Calculated properties

Calculations on Bi substituting for S in Hg3S2Se (space group C2, no. 5) (1 in every 8 substituted) with PBE+D3(BJ) (remark: doubtful) yield a unit-cell parameter b of 4.199 Å, a unit-cell edge length c of 9.665 Å and a relative change in volume per atom of 2.629 %. With PBE, we obtain for Zn substituting for Al (next to 11 Al, 2 Cu and 2 Ir) in IrCu3Al8 (space group C222, no. 21) (x_Zn = 3.12%) (remark: doubtful: differences from other cells or methods may come from unequal k-meshes, smearings or other settings) a unit-cell parameter b of 8.611 Å and a unit-cell edge length c of 8.609 Å. Calculations on Sb substituting for Ge (site 1 of 2) in GeSi6 (space group P1, no. 1) (1 in every 4 substituted) with PBEsol yield a unit-cell parameter b of 6.721 Å, an average bond length at the dopant site (4 nearest neighbors) of 2.575 Å and a relative change in volume per atom of 1.126 %. With PBEsol, we obtain for SiO2 (space group Ima2, no. 46) (remark: doubtful) a unit-cell parameter b of 8.643 Å. With r2SCAN, we obtain for Nb substituting for Hf (site 2 of 2) in Hf2MoWO10 (space group Cm, no. 8) (1 in every 4 substituted) a unit-cell parameter b of 7.556 Å, a unit-cell edge length c of 7.120 Å, an average bond length at the dopant site (6 nearest neighbors) of 2.011 Å and a relative change in volume per atom of -0.485 %. With r2SCAN, we obtain for Ta substituting for Hf in HfTiO4 (space group Pmc21, no. 26) (1 in every 4 substituted) (remark: doubtful) a unit-cell parameter b of 9.204 Å. Calculations on Zr2GeSi3 (space group C2, no. 5) with PBEsol (remark: doubtful) yield a unit-cell parameter b of 8.673 Å. Calculations on In substituting for Cd in CdO (space group Cmc21, no. 36) (biaxial ε_∥ = +1% on (11-20), 25% In) with PBEsol yield a unit-cell parameter b of 6.364 Å, a unit-cell edge length c of 5.742 Å, an average bond length at the dopant site (4 nearest neighbors) of 2.154 Å and a relative change in volume per atom of 0.568 %.